First-principles data

In2Ge2O7 [Fd-3m], +2% biaxial strain in the (001) plane; PET-OMat-S (machine-learned potential); strain energy 10.40 meV/atom; average in-plane stress (tensile positive) 7.339 GPa